near-interface V_Ga, fully strained (pseudomorphic) In0.5Ga0.5As on InP(001), 8.1 Å into the In0.5Ga0.5As from interface 1, at a site bonded to 4 As / HSE06 hybrid DFT (remark: one site in one model; shallow levels aren't counted; the defect moves or rebonds away from this site) / stable charge across the gap of In0.5Ga0.5As: 1 e